Calculated properties

alpha-gallium nitride, F dopant on a N site next to a Mn dopant on a Ga site, charge +2, spin 2, about Cs symmetry, nucleus: Ga with 4 N at 1.94 to 1.98 Å, 3.14 Å from the atom with the most spin, mean of 2 alike | PBEsol on HSE06 geometries (remark: the isotropic part lacks core polarization) | A_iso(⁶⁹Ga): 18.7 MHz | anisotropic part (A∥ − a_iso)/2 of the ⁶⁹Ga hyperfine interaction: 1.44 MHz